First-principles data

Ti<sub>5</sub>Ta<sub>2</sub>Al<sub>2</sub> (#12) was studied in r2SCAN, where its formation enthalpy equals -0.2 eV per atom.
Cu<sub>4</sub>In<sub>3</sub>Sn (#25) was studied in r2SCAN, where its reflectance at 450 nm equals 75 %, its reflectance at 550 nm equals 75 %, its reflectance at 633 nm equals 73 % and its reflectance at 650 nm equals 73 %.
Within r2SCAN, La<sub>6</sub>FeGe<sub>2</sub> (#189) is found to have a Bader partial charge averaged over La sites of 0.89 e, a Bader partial charge averaged over Fe sites of -1.53 e and a Bader partial charge averaged over Ge sites of -1.90 e.
Y<sub>3</sub>Ir<sub>2</sub>Ge<sub>4</sub> (#12) was studied in r2SCAN, where its ħω_p (intraband, unscreened) equals 2.85 eV, its minimum unscreened plasma energy over polarizations equals 2.15 eV, its energy of the lowest-lying plasmon equals 16.47 eV, its solar absorptance of an opaque sample equals 49 %, its visible light transmission (VLT) through a 10 nm film equals 28 % and its width of the hyperbolic region equals 0.00 eV.
Sr<sub>2</sub>CePuO<sub>6</sub> (#14) was studied in r2SCAN, where its formation enthalpy equals -3.4 eV per atom.
Ag<sub>4</sub>CuF<sub>6</sub> (#128) was studied in r2SCAN, where its average volume per atom equals 14 Å³/atom.
Within r2SCAN, Ca<sub>6</sub>PtAu<sub>5</sub> (#65) is found to have a small-sphere absorption in water over the 400–700 nm range of 33 μm²/μm³ and a small-sphere absorption in water over the 700–1350 nm range of 9.9 μm²/μm³.
TaNb<sub>12</sub>Sn<sub>3</sub> (#47) was studied in r2SCAN, where its width of the hyperbolic region equals 0.00 eV and its interband ε<sub>2</sub> averaged over 800–2500 nm equals 61.
CaLaCo<sub>4</sub>Ge<sub>4</sub> (#123) was studied in r2SCAN, where its shear modulus equals 60.2 GPa, its Young's modulus equals 149 GPa, its Poisson ratio (ν) equals 0.24, its mass density equals 6.96 g cm⁻³, its bulk modulus (K) equals 95.6 GPa and its A^U equals 0.24.
Y<sub>3</sub>RuIr<sub>2</sub> (#164) was studied in r2SCAN, where its shear modulus equals 58.8 GPa, its Young's modulus equals 154 GPa, its Poisson ratio (ν) equals 0.31, its mass density equals 10.5 g cm⁻³, its bulk modulus (K) equals 134 GPa and its A^U equals 0.00.
Ti<sub>2</sub>MnPdSb<sub>2</sub> (#160) was studied in r2SCAN, where its magnitude of C<sub>Q</sub>(Pd) equals 34.8 MHz and its highest Pd NQR frequency equals 10.4 MHz.
Within r2SCAN, CaMn<sub>6</sub>GaGe<sub>5</sub> (#187) is found to have an electric field gradient (EFG) V<sub>zz</sub> at calcium nuclei of 0.24 ×10²¹ V/m², a (V<sub>xx</sub> − V<sub>yy</sub>)/V<sub>zz</sub> at the Ca site of 0.32, a magnitude of C<sub>Q</sub>(Ca) of 0.240 MHz, a highest Ca NQR frequency of 0.051 MHz, an electric field gradient (EFG) V<sub>zz</sub> at manganese nuclei of -5.37 ×10²¹ V/m² and a (V<sub>xx</sub> − V<sub>yy</sub>)/V<sub>zz</sub> at the Mn site of 0.27.
Cs<sub>2</sub>TiCl<sub>6</sub> (#225) was studied in r2SCAN+rVV10 shifted to the HSE06 gap, where its long-wavelength refractive index equals 1.87, its electronic dielectric constant equals 3.48, its index of refraction at 589 nm equals 1.94, its V-number equals 15, its direct optical absorption onset E<sub>onset</sub> at 1 μm⁻¹ equals 3.73 eV and its computed onset energy in excess of the band gap E<sub>g</sub> equals 0.15 eV.
IrO2H5Cl6 (C2/c) was studied in r2SCAN+rVV10, where its Bader partial charge averaged over Ir sites equals 1.39 e, its Bader partial charge averaged over O sites equals -1.23 e, its Bader partial charge averaged over H sites equals 0.65 e and its Bader partial charge averaged over Cl sites equals -0.36 e.
Ruddlesden–Popper BaLa<sub>2</sub>In<sub>2</sub>O<sub>7</sub> was studied in r2SCAN, where its ab-plane hole mass equals 0.65 m₀.
Ba<sub>2</sub>HfO<sub>4</sub> (#139) was studied in r2SCAN, where its DOS effective mass m<sub>d</sub>* of the conduction band equals 0.56 m₀, its conduction band effective density of states N<sub>c</sub> at 300 K equals 1.1e+19 cm^-3, its energy difference between the first and second conduction bands equals 0.16 eV, its hole effective mass equals 1.8 m₀, its m*<sub>DOS</sub>,h equals 5.0 m₀ and its 300 K effective density of valence-band states N<sub>V</sub> equals 2.8e+20 cm^-3.